First-principles data

(cyclopentadienyl)trimethoxohafnium adsorbed on methylated amorphous SiO2 (a model of SiOCH), with 2.8 Si-CH3 and 1.4 OH per nm² (1.45 nm² cell) was studied in optB88-vdW//r²SCAN+rVV10 (remark: not checked against measurements; one patch of a glass that a learned potential made; the slab may have a lower form), where its molecular adsorption energy (negative if bound) equals -1.24 eV.
Mo substituting for one Si atom at a depth of 3.1 Å in Si-terminated PtSi(011) (unit cell with b < a < c, Mo leaves the site during geometry optimization) was studied in BEEF-vdW on rescaled rev-vdW-DF2 geometries (remark: the same calculation in rev-vdW-DF2 missed its lab check on pure metals; a host atom moved far off its site), where its substitution energy of Mo for Si relative to bulk Mo and bulk Si equals 2.15 eV and its segregation energy ΔE_seg referenced to a like site 5.1 Å beneath the surface (negative values favour this site) equals -0.91 eV.
Within HSE06 on r²SCAN geometries, a Zn atom (neighbours O at 1.95, 2.03 and 2.09 Å; H at 1.53 Å; nearest metal Zn at 2.96 Å; 1.53 Å from the defect) at an O vacancy holding one H (charge -1; as H on metal; the missing O was bonded to 2 In and 1 Zn; nearest metals In at 1.6 Å, In at 1.8 Å, Zn at 2.2 Å, Zn at 2.6 Å and In at 3.4 Å) in underdense amorphous InGaZnO4 of density 5.24 g/cm³ (remark: such values missed their lab check; a learned potential made the glass; metals trap two of the electrons, and in HSE06 such forms are almost never as stable as charge +1) is found to have an electric quadrupole interaction constant C_Q(⁶⁷Zn) of -34.5 MHz and a η (EFG) of 0.59.
Within r²SCAN, As substituting for W at the unstable stacking fault for 1/2[1-11] slip on (110) in W in Im-3m, no. 229 is found to have a Bader charge of As at the site nearest the fault plane of -0.76 e, a d_min(As–X) at the site nearest the fault plane, X = any neighboring atom of 2.699 Å, a QTAIM charge of As at a site remote from the fault of -0.72 e, a nearest-neighbor distance of As far from the fault of 2.756 Å and a relaxation volume at a bulk-like site far from the fault plane of -1.4 Å3.
NbH2Cp adsorbed on Si-terminated NbSi2(10-12) was studied in RPBE//rev-vdW-DF2 (remark: the same calculation in rev-vdW-DF2 missed its lab check; the surface itself rearranges), where its formation energy E_f with respect to solid niobium and gaseous CH4 and H2 equals 4.25 eV.
Within r²SCAN-D4//ωB97X-D3(BJ), the gas-phase dissociative electron attachment e⁻ + TiClBr → TiBr⁻ + Cl (remark: not checked against measurements) is found to have a minimum energy thermochemically required for the reaction at 0 K of 4.05 eV.
Within rev-vdW-DF2//r²SCAN+rVV10, the reaction O-H* + HfCl4 → O-HfCl3* + HCl at a full inhibitor layer of acetic acid (bound by AcOH + OH* → C2H3O2* + H2O; 3.9 per nm²), less one molecule per cell, on amorphous Ta2O5 with 4.7 OH per 100 Å² of surface (simulation cell cross-section 1.27 nm²) (remark: not checked against measurements; one patch of a glass that a learned potential made; the slab has a lower form) is found to have an apparent barrier (transition state vs. separated reactants) of -1.27 eV, an activation barrier from the adsorbed state of 0.43 eV and a ΔETS, inhibited minus uninhibited surface, each at its best site of -0.13 eV.
the gas-phase reaction RuO4 + SiH3OH → RuO3(OSiH3)(OH) (second reactant: a molecular model of a lone silanol, in its smallest model; surface modeled: silica) was studied in ωB97M-V//ωB97X-D3(BJ) (remark: not checked against measurements), where its ΔH‡(298 K) relative to separated reactants on the singlet surface equals 119.1 kJ/mol.
The reaction MoO2Cl* → MoO2* + Cl* (further dissociation; following MoO2Cl2 → MoO2Cl* + Cl*; the grafted Mo is bonded to three Ru of the surface) on bare Ru(0001) facet (periodic surface cell, 1.01 nm²) was studied in RPBE//r²SCAN+rVV10 (remark: not checked against measurements; a higher saddle may lie on the way), where its activation energy equals 0.86 eV and its reverse activation barrier Ea(rev) equals 0.18 eV.
the aqueous oxidation of the Si-Si bond of SiH3-SiH3 (a cluster model of silicon) by H2O2 with HCl (one-step oxidation by 1 molar preassociated etchant with 3 added explicit waters) was studied in PBE0-D3(BJ)/SMD//B3LYP-D4 (remark: this method missed its lab check), where its G(reactant complex) − G(separated reactants) at 25 °C equals 31.9 kJ/mol, its Gibbs energy of the transition state relative to the separated reactants (2 Si-O bonds form, Si-Si breaks, O-O breaks and H transfer, 25 °C) equals 124.0 kJ/mol and its Gibbs free energy of the product complex relative to the separated reactants at 25 °C equals -454.5 kJ/mol.
atomic O adsorbed on fluorinated rutile TiO2(110), with 5.2 terminal F and 5.2 bridging F per nm² (coverage 0.87 per nm²) was studied in rev-vdW-DF2//r²SCAN+rVV10 (remark: not checked against measurements; depends on the slab's thickness; the surface is metastable, as it has a lower form), where its electronic adsorption energy ΔE_ads, exothermic negative equals -1.62 eV and its E_ads (vs. ½ O2) equals 1.46 eV.
the gas-phase dissociation C6H5Br → Ph + Br (parent molecule: bromobenzene) was studied in r²SCAN-D4//ωB97X-D3(BJ) (remark: not checked against measurements), where its BDE at 0 K equals 3.38 eV.
An In atom (bonded to 5 O; 3.45 Å from the defect) at interstitial H (charge -1; as H on metal; nearest metals Zn at 1.6 Å, Zn at 2.0 Å, Zn at 2.5 Å, Zn at 2.7 Å and Zn at 3.1 Å) in a-InGaZnO (In:Ga:Zn = 1:1:4) was studied in LAK on r²SCAN geometries (remark: such values missed their lab check, which had only other elements; a learned potential made the glass; usually not the lowest form at this charge), where its ¹¹⁵In C_Q equals -195 MHz.
Within HSE06, N on O's site in amorphous In-Ga-Zn oxide (In:Ga:Zn = 4:1:1) (at an O site originally bonded to Ga at 1.98 Å, In at 2.11 Å, In at 2.23 Å, In at 2.43 Å) (remark: a learned potential made the glass; not checked against measurements, and a related check on crystals missed; a single hole may be bound too weakly; one site in one model) is found to have a (+1/0) defect level below the bottom of the conduction band of 0.55 eV, a (0/-1) defect level below the bottom of the conduction band of 0.70 eV, a (+1/0) defect level above the top of the valence band of 1.82 eV and a (0/-1) defect level above the top of the valence band of 1.67 eV.
Within scalar-relativistic ωB97M-V, an isolated pair of neutral Ar and Ge atoms (lowest electronic state found, relative to the separate atoms) (remark: not checked against measurements) is found to have an interatomic potential at 1.1 Å of 67.99 eV, an interatomic potential at 1.2 Å of 45.70 eV, an interatomic potential at 1.3 Å of 30.63 eV, an interatomic potential at 1.4 Å of 20.56 eV, an interatomic potential at 1.5 Å of 13.85 eV and an interatomic potential at 1.6 Å of 9.373 eV.
Within scalar-relativistic Hartree-Fock, an isolated neutral Ti–Cs atom pair (lowest electronic state found, relative to the separated-atom limit) (remark: not checked against measurements) is found to have an interatomic potential at 2.2 Å of 4.410 eV, an interatomic potential at 2.4 Å of 2.909 eV, an interatomic potential at 2.6 Å of 2.110 eV and an interatomic potential at 2.8 Å of 1.644 eV.
The initial uptake of tricarbonyl(trimethylenemethane)ruthenium after the inhibitor (dimethylamino)trimethylsilane (100 Pa; a full layer wherever it stays) on amorphous WO3 with 4.1 OH per nm² (a model of tungsten's native oxide) versus amorphous SiO2 with 4.1 OH per nm² (precursor at 10 Pa) was studied in transition-state theory on ωB97M-V//r²SCAN+rVV10 (no better than guessing on published processes) (remark: r2SCAN+rVV10 missed its lab check on sticking probabilities; first steps on ideal surfaces, not a film's selectivity; one patch of a glass that a learned potential made; the limits are for a further step that takes 1 s or no time; the reference surface relaxed to a lower form; the slab has a lower form; this approach missed its lab check on selectivity; uptake on SiO2 is rough; uptake on oxidised W is rough), where its lower bound on log₁₀(r_W,ox/r_SiO2) for oxidized W at 150 °C equals -11.1, its lower bound on log₁₀(r_W,ox/r_SiO2) for oxidized W at 250 °C equals -11.3, its upper limit of the base-10 logarithm of the uptake rate on oxidised tungsten relative to SiO2 at 150 °C equals 2.1 and its upper limit of the base-10 logarithm of the uptake rate on oxidised tungsten relative to SiO2 at 250 °C equals 1.9.
Within PBEsol on r²SCAN+rVV10 geometries, the 180° domain wall on (11-20) in R3c LiNb0.136Ta0.864O3 (the Y wall, one random arrangement of 220 sites) (remark: not checked against measurements) is found to have a domain wall formation energy per unit area of 74 mJ/m² and a mean energy barrier for one-step propagation of a planar domain wall of 23 mJ/m².
a Si dangling bond (three O back bonds) near the interface of SiO2 with the polar faces of 4H-SiC (4.6 Å into the amorphous SiO2 from interface 1, the Si face, (0001), of 4H-SiC against SiO2, total charge 0, reaction: Si• + NH3 → Si-NH2 + H) was studied in r²SCAN (remark: one path at one site in one model; the bonds that change differ from those named; not checked against measurements), where its apparent activation energy relative to the separated neutral dangling bond and gas-phase NH3 equals 0.30 eV and its EFS relative to neutral DB + NH3(g) equals -0.12 eV.
Within RPBE, Ta_ad on Si-terminated Ta2Si(211) (CuAl2 prototype) (lowest-energy displacement pattern found for the top atoms in the termination's own unit cell) (remark: the same calculation in r2SCAN missed its lab check on pure metals' adatoms; this form of the face wouldn't be stable in equilibrium) is found to have a migration barrier parallel to [-111] of 1.31 eV, a diffusion activation energy Q = E_f + Em along [-111], stoichiometric crystal at 300 °C of 2.06 eV and an energy barrier for migration parallel to [-111] from the lowest metastable minimum on the path of 1.11 eV.
monoclinic P21/c HfO2 doped with 6.25% Ti on the cation sites (epitaxial constraint: polar phase (111), biaxial strain +2%, orientation of lowest energy for this phase, 1 SQS, Hf30Ti2O64) was studied in PBEsol (remark: not checked against measurements), where its mean strain-clamped static permittivity, electronic plus ionic equals 20.7, its static εzz at fixed strain, z along the film normal, the long axis at about 55° and the twofold axis at about 55° to z, and z within the obtuse angle equals 21.7, its orientationally averaged ε∞ equals 5.27, its lowest eigenvalue of the clamped static dielectric tensor equals 16.4, its intermediate principal value of the clamped static dielectric tensor equals 22.4 and its largest principal static relative permittivity ε^S equals 23.3.
Within r²SCAN, Zn on Sn's site next to interstitial H in rutile SnO2 in P42/mnm (charge -1, atom: O with 1 H at 0.99 Å, 2 Sn at 2.10 to 2.14 Å and 1 Zn at 2.35 Å, 1.0 Å from the defect) is found to have a ground-state q_Bader(O) of -1.31 e and a Bader charge difference Δq of O (defective minus pristine crystal) of -0.02 e.
Within r²SCAN, an O atom (bonded to 4 In at 2.14 to 2.34 Å) in a-In2O3 (melt-quench model no. 4, without defects) (remark: such values missed their lab check; a learned potential made the glass) is found to have a ¹⁷O quadrupole coupling constant (C_Q) of 2.20 MHz and a η (EFG) of 0.22.
Within ωB97M-V//ωB97X-D3(BJ), gaseous Mg(OH)2 (name: dihydroxomagnesium) (remark: not checked against measurements) is found to have an IE_v of 10.70 eV, an adiabatic ionization energy of 10.37 eV, an adiabatic electron affinity (AEA) of 0.20 eV and an anion vertical electron detachment energy (VEDE) of 0.73 eV.
Within ωB97M-V//r²SCAN+rVV10 with a CCSD(T) cluster correction, the reaction O-H* + GaMe3 → O-GaMe2* + CH4 (first ligand exchange) on Si(100)-(2×1), with one OH and one H on each dimer, and every OH on the same side of the row (1.18 nm² cell) (remark: not checked against measurements) is found to have an adsorption energy of the reactant before it reacts (negative values mean binding) of -0.95 eV, an energy change on going from the separated reactants to the separated products of -1.69 eV and a reaction energy ΔE, separated reactants → adsorbed products (before desorption) of -1.58 eV.
Within r²SCAN, the 11 O atoms (those within 4 Å of the defect) at an O vacancy holding one H (charge -1; as H on metal; the missing O was bonded to 4 In; nearest metals In at 2.2 Å, In at 2.4 Å, In at 2.5 Å, In at 2.6 Å and In at 2.6 Å) in a-InGaZnO (In:Ga:Zn = 10:1:1) (remark: not checked against measurements; a learned potential made the glass; it may ionize in a larger cell; metals trap two of the electrons, and in HSE06 such forms are almost never as stable as charge +1; without the cell's charged background, about 0.2 eV higher per unit of positive charge) is found to have an initial-state contribution to the mean oxygen 1s binding-energy shift from the same atoms in the absence of the defect of 0.07 eV.
The reaction [C4H7O2]* + HfCl4 → Cl* + [C4H7O2]HfCl3 at a full inhibitor layer of butanoic acid (bound by nPrCOOH + NH2* → C4H7O2* + NH3; 4.3 per nm²) on amorphous Si3N4 surface with 4.3 NH2 nm⁻² and 4.3 NH nm⁻² (simulation cell cross-section 1.16 nm²) was studied in rev-vdW-DF2//r²SCAN+rVV10 (remark: not checked against measurements; its edge-sharing tetrahedra may be unusually reactive; one patch of a glass that a learned potential made; the slab has a lower form), where its ΔE_rxn (separated reactants → adsorbed products) equals 0.65 eV.
SOCl2(ads) on a-HfO2, OH site density 6.7 /nm² (coverage 0.84 per nm², reacted: split into SO2Cl (with O from the surface, on Hf) and Cl (on Hf), 1 S-Cl bond opened) was studied in rev-vdW-DF2//r²SCAN+rVV10 (remark: not checked against measurements; one small patch, and a learned potential made the glass; other products may be lower), where its energy of reactive adsorption from the gas phase, negative for exothermic adsorption equals -1.59 eV.
Within PBE0-D4//rev-vdW-DF2, solid Ga(C7H13N2)(Me)2 (C7H13N2 has SMILES CN=C(C)C=C(C)[N-]C) (molecular crystal, space group Pmmn, 2 formula units per primitive cell, hypothetical packing copied from the Al analogue) (remark: the same calculation in rev-vdW-DF2 missed its lab check on differences between like compounds) is found to have an electronic sublimation energy (no vibrational corrections) of 95.4 kJ/mol, a ΔH_subl at T = 298 K of 90.1 kJ/mol and a D4 dispersion contribution to the static sublimation energy of 95.3 kJ/mol.
Within HSE06, a vacant O site with 2 N occupying 2 adjacent O sites, near the amorphous HfO2/amorphous In2O3 interface (2.0 Å deep in a-HfO2, measured from interface 1) (remark: one site in one model; includes a wider rearrangement of the stack; this method missed its lab check) is found to have a (+3/+2) charge transition level above the a-In2O3 VBM of 1.88 eV.
the aqueous half-reaction [Ru(NO3)(H2O)5]²⁺ + e⁻ ⇌ [Ru(NO3)(H2O)5]⁺ (ligand, in any protonation state: nitrate) was studied in ωB97M-V/SMD//B3LYP-D4 with 12 explicit outer waters (remark: the method's mean absolute error on like measurements is 0.19 V), where its standard electrode potential relative to the standard hydrogen electrode (SHE) equals 0.40 V.
The reaction MoCl5 → MoCl4* + Cl* at a full inhibitor layer of pivalic acid (bound by tBuCOOH + OH* → C5H9O2* + H2O; 3.6 per nm²) on amorphous Al2O3 with 7.2 OH per nm² (1.11 nm² cell, gas at 10 Pa) was studied in transition-state theory on HSE06-D3(BJ)//r²SCAN+rVV10 (remark: not checked against measurements; from a constrained structure, not a true saddle; one patch of a glass that a learned potential made; the final products' energy is unknown; the slab has a lower form; with estimated vibrations), where its log10 of net reaction events per site per second at 250 °C, disregarding competing reactions equals -32.9, its log10 of net reaction events per site per second at 400 °C, disregarding competing reactions equals -26.1 and its log10 of net reaction events per site per second at 550 °C, disregarding competing reactions equals -21.8.